Sr-Ga-Bi compound SrGaBi in #62 by HISS+SOC -> theoretical band-gap energy 0.0 eV
chromium silicide CrSi2 in #70, (001) surface plane, 10.5 Å thick film by HSE (remark: doubtful) -> theoretical band-gap energy 0.0 eV [experimental value: bulk CrSi2 (P6222): band gap 0.3 eV (approximate value)]